DFT results

When TiW3C2N2 (P3m1) is calculated with hybrid DFT (HSE06), the atomic volume is 10.1 Å3/atom.
We ran rev-vdW-DF2 on GaP5 (Cc) (at 6 GPa) and found that its cell length a is 8.322 Å, its unit-cell edge length b is 10.12 Å, its length of lattice vector c is 4.978 Å, its density is 3.829 g/cm³, its mean distance to the closest neighbouring atom is 2.236 Å and its P-site bond distance averaged over the first neighbor shell is 2.469 Å.